Calculated properties

Lu2YAlO6 in I4/m / DFT-PBE (remark: doubtful: it includes the strain energy of another functional's geometry) / ΔHf: -3.14 eV/atom
GeSiCSn in R3m / DFT-PBE / ΔHf: 0.37 eV/atom